Simulation summary

Task: estimate the rev-vdW-DF2//r2SCAN+rVV10 result for the reaction O-H* + HfCpCl3 → O-Hf(C5H5)Cl2* + HCl (HfCpCl3 = trichloro(cyclopentadienyl)hafnium) at a full inhibitor layer of acetic acid (bound by AcOH + OH* → C2H3O2* + H2O; 6.7 per nm²), less one molecule per cell, on amorphous HfO2 surface bearing 6.7 OH groups per nm² (1.19 nm² surface unit cell) (remark: not checked against measurements; a surface atom is drawn up, over an unknown barrier; from a constrained structure, not a true saddle; one patch of a glass that a learned potential made).
Answer: transition-state level, with the zero of energy at the separated reactants 1.36 eV, energy barrier with respect to the adsorbed state 2.31 eV and change in transition-state energy on inhibition, inhibited minus uninhibited, most favourable site on each surface 2.31 eV